First-principles data

| Compound | Space group | Theory | Result |
|---|---|---|---|
| CaFeSi3 | No. 107 | r2SCAN | L* value 77; redness (a*) 2; color parameter b* 5; chroma C* 5 |
| Ba2Au2Bi3 | No. 12 | r2SCAN+rVV10 | optical absorption per unit volume of a small spherical particle in water between 400 and 700 nm 16 μm²/μm³; optical absorption per unit volume of a small spherical particle in water between 700 and 1350 nm 5.0 μm²/μm³ |